HHfISe (R3m)
functional: r2SCAN+rVV10
E_f: -1.07 eV per atom

K5Mo4Na3O16 (P1), H_i defect, at the allowed chemical potentials that minimize its formation energy
functional: r2SCAN with HSE06 band edges
defect formation energy at the valence band maximum (q = +1): -2.32 eV
defect formation energy at the valence band maximum (q = 0): 2.15 eV
defect formation energy at the valence band maximum (q = -1): 6.40 eV

Mg2TeSe (I-42d), Mg vacancy
functional: r2SCAN+rVV10 with HSE06 band edges
zero-phonon line for electron capture in charge state -1: 1.33 eV
Franck-Condon shift dFC for capture of an electron by a center of charge -1: 0.43 eV
average phonon energy for electron capture in charge state -1: 26 meV
HR factor S, lower limit (e⁻ capture, charge state -1): 16.3
classical barrier height Eb for radiationless electron capture at defect charge -1: 0.47 eV
emission maximum assuming radiative electron capture by a center of charge -1: 0.90 eV

La5NO2S4 (C2/m), (201) surface plane, S-terminated, with O beneath
functional: r2SCAN
computed surface gap: 1.14 eV

monoclinic barium disilicate, self-localized hole
functional: r2SCAN
self-trapping energy: 1.19 eV
level energy relative to the VBM (E − E_VBM): 3.04 eV
distortion energy E_dist: 1.85 eV
barrier height for site-to-site hopping: 0.54 eV

magnesium oxide (Fm-3m), vanadium interstitial migration, rock-salt, +2 charge state, unpaired electrons: 3
functional: HSE06
remark: In r2SCAN a form with the displaced host atom further from the guest, or the host further rearranged, lies up to 0.2 eV below the lowest compact form
energy barrier for three-dimensional migration: 1.36 eV

FO17Pr5Se3Si2 (P-1), v_Pr defect, most favourable growth environment for this defect, position 2i, (x, y, z) = (0.35, 0.47, 0.26)
functional: r2SCAN with HSE06 band edges
remark: further charges may be stable
defect formation energy at the valence band maximum (q = +3): 4.11 eV
defect formation energy at the valence band maximum (q = +2): 4.41 eV
defect formation energy at the valence band maximum (q = +1): 4.54 eV
defect formation energy at the valence band maximum (q = -1): 6.42 eV
defect formation energy at the valence band maximum (q = -2): 7.89 eV
defect formation energy at the valence band maximum (q = -3): 10.12 eV

H12K2N6Sn (R-3), (11-20) surface plane, H-terminated, with H, H, N, H, H, 2 N and H beneath
functional: r2SCAN
shift of the outer H atoms toward the vacuum, relative to the slab midplane: -0.15 angstrom

Cd4SeTe3 (Pmm2), F_Se defect
functional: HSE06
remark: further charges may be stable
charge-state transition level (+/-) referenced to the VBM: 1.29 eV
charge-state transition level (+/-) under the CBM: 0.10 eV

Cd2SeTe (P3m1), (10-10) surface plane, CdTe-terminated, with CdSe beneath, from the bulk band edges
functional: HSE06
IP: 5.81 eV

perovskite cesium calcium fluoride, F_i defect, at the allowed chemical potentials that minimize its formation energy
functional: r2SCAN with HSE06 band edges
energy of defect formation with the Fermi level at the gap centre: -0.37 eV

pre-perovskite PTO (I4/m), v_Ti defect
functional: HSE06
charge-state transition level (2+/0) referenced to the VBM: 0.64 eV
charge-state transition level (2+/0) under the CBM: 2.87 eV
charge-state transition level (0/2-) referenced to the VBM: 1.48 eV
charge-state transition level (0/2-) under the CBM: 2.04 eV
charge-state transition level (2-/4-) referenced to the VBM: 2.08 eV
charge-state transition level (2-/4-) under the CBM: 1.43 eV

InGaS3 (Cmc21), interstitial Ga, in the growth that favours it most
functional: r2SCAN+rVV10 with HSE06 band edges
remark: further charges may be stable
energy of defect formation with the Fermi level at the gap centre: 0.75 eV

CuGaOS (P21/c), v_O defect, at the allowed chemical potentials that minimize its formation energy
functional: r2SCAN with HSE06 band edges
defect formation energy at the valence band maximum (q = 0): 2.00 eV
defect formation energy at the valence band maximum (q = -1): 3.22 eV
defect formation energy at the valence band maximum (q = -2): 4.80 eV

S4SiSr2 (P21/m), (001) surface plane, Sr-terminated, with S beneath
functional: r2SCAN
shift of the outer Sr atoms toward the vacuum, relative to the slab midplane: -0.41 angstrom

hexagonal lanthana (P-3m1), Ge_La-Ge_La associate
functional: HSE06
remark: some electrons of Ge_La–Ge_La(-4) may be the host's own; Ge_La–Ge_La(-4) may not be converged; the host may rearrange around Ge_La–Ge_La(-4)
E_bind (Fermi level at the conduction band minimum, isolated defects minus complex): -1.68 eV

BaCu2Se2 (Pnma), La on Ba's site, in the growth that favours it most
functional: r2SCAN with HSE06 band edges
remark: further charges may be stable
energy of defect formation with the Fermi level at the gap centre: 1.22 eV

YScO3 (Ibca), Mg on Sc's site, site 8b at 0.25 0.25 0.25
functional: r2SCAN with HSE06 band edges
charge-state transition level (0/-) referenced to the VBM: 1.01 eV
charge-state transition level (0/-) under the CBM: 4.60 eV

2H-aluminum nitride, Li_Al-Mg_Al associate
functional: HSE06
charge-state transition level (+/0) referenced to the VBM: 0.35 eV
charge-state transition level (+/0) under the CBM: 5.25 eV
charge-state transition level (0/-) referenced to the VBM: 0.92 eV
charge-state transition level (0/-) under the CBM: 4.68 eV
charge-state transition level (-/2-) referenced to the VBM: 1.59 eV
charge-state transition level (-/2-) under the CBM: 4.01 eV

MnNb3S6 (P6322), (0001) surface plane, terminated by a half-occupied layer of Mn, with 3 S beneath
functional: r2SCAN
work function φ: 4.02 eV

OsV (Pm-3m), (111) surface plane, Os-terminated, with V beneath
functional: r2SCAN
work function φ: 4.76 eV

HZO (Pc), germanium interstitial migration, ordered ferroelectric, +4 charge state
functional: HSE06
E_mig along [1 0 0]: 2.40 eV

Ag2Cu2TeO6 (C2/m), (010) surface, ending in AgCuO2 over TeO2
functional: r2SCAN
shift of the outer Cu atoms toward the vacuum, relative to the slab midplane: -0.42 angstrom
shift of the outer O atoms toward the vacuum, relative to the slab midplane: -0.07 angstrom
shift of the outer Ag atoms toward the vacuum, relative to the slab midplane: -0.15 angstrom

CaSc2TiO6 (R3), Mn on Sc's site, site 3a at 0 0 0.22
functional: HSE06
remark: further charges may be stable
charge-state transition level (2+/+) referenced to the VBM: 0.21 eV
charge-state transition level (2+/+) under the CBM: 5.00 eV
charge-state transition level (+/0) referenced to the VBM: 2.41 eV
charge-state transition level (+/0) under the CBM: 2.80 eV
charge-state transition level (0/-) referenced to the VBM: 3.06 eV
charge-state transition level (0/-) under the CBM: 2.15 eV